Simulation summary

* isolated Mo adatom on strained Cu(110) (in-plane ε_xx = ε_yy = −3%): transition-state theory on r²SCAN+rVV10 (remark: not checked against measurements; the adatom is metastable, as it's lower once it enters or rearranges the surface; the adatom is partly embedded, or the surface buckles under it; the prefactor is assumed, and may be tenfold off; only a scale, as the barrier is under 3 kT) exchange rate per path with a surface atom at 25 °C 4e+12 s⁻¹, exchange rate per path with a surface atom at 100 °C 4.6e+12 s⁻¹, exchange rate per path with a surface atom at 250 °C 5.3e+12 s⁻¹, exchange rate per path with a surface atom at 400 °C 5.8e+12 s⁻¹
* a single In adatom on Al(110): transition-state theory on RPBE with r²SCAN+rVV10's prefactor (remark: the same calculation in r2SCAN+rVV10 missed its lab check on barriers; the prefactor is assumed, and may be tenfold off) exchange rate per path with a surface atom at 25 °C 1200 s⁻¹, exchange rate per path with a surface atom at 100 °C 85000 s⁻¹, exchange rate per path with a surface atom at 250 °C 1.1e+07 s⁻¹, exchange rate per path with a surface atom at 400 °C 1.6e+08 s⁻¹